We ran r2SCAN+rVV10 on the (011̄5) surface plane of Ba₂CeAs₂H₂ (No. 166) and found that its surface energy is 0.6 J/m². We ran r2SCAN meta-GGA on the (213̄0) surface plane of SrPd₅ (No. 191) and found that its surface energy is 1.4 J/m². When the (010) surface plane of MoAlB MAB phase is calculated with DFT (PBE), the surface energy is 1.8 J/m². We ran r2SCAN+rVV10 on the (01-12) surface of BaCN2 (R-3m) and found that its surface energy is 0.4 J/m².